First-principles data

Within r²SCAN, Hf4FeCu3 in Pmmm is found to have a d ln μ/d ln V of the magnetic moment μ of 2.14 and a bulk modulus of 137 GPa.